Calculated properties

1. Y4PdPS2 in P2/m: r²SCAN plasma frequency ω_p 2.50 eV, root-mean-square Fermi velocity 3.44 ×10⁵ m/s, bulk resistivity × electron mean free path 28.0 ×10⁻¹⁶ Ω m², plasma frequency along the direction where it is lowest 2.08 eV, maximum plasma energy ħω_p 2.90 eV, ρλ product along the best axis 21.9 ×10⁻¹⁶ Ω m²
2. BaPtZnIn2 in P4/nmm: r²SCAN average partial charge on barium by Bader partitioning 1.29 e, average partial charge on platinum by Bader partitioning -1.36 e, average partial charge on zinc by Bader partitioning -0.26 e, average partial charge on indium by Bader partitioning 0.17 e
3. Mg4Au5Zn in P4/mmm: r²SCAN Au 5d contribution to N(E_F) in states per eV per Au atom 0.048, Zn 3d contribution to N(E_F) in states per eV per Zn atom 0.004
4. Rb5OBrCl2 in Immm: r2SCAN+rVV10 electron effective mass m* 0.44 m_0